DFT-r2SCAN run on Ba3Pt4Al4 [Cmcm], (100) surface, ending in Ba over Pt finished: surface energy γ = 0.80 J/m²
DFT-r2SCAN run on Ni2Zn3Ge [Fd-3m], (111) surface, ending in half a plane of Ge over 3 Zn finished: surface energy γ = 1.47 J/m²
DFT-r2SCAN run on CaBi2O6 [#136], (001) facet, a half-occupied layer of CaO2 termination above Bi finished: surface energy γ = 1.06 J/m²
DFT-r2SCAN run on LaCr2Si2C [#123], (100) facet, a half-occupied layer of CrSi2 termination above LaCrC finished: surface energy γ = 1.56 J/m²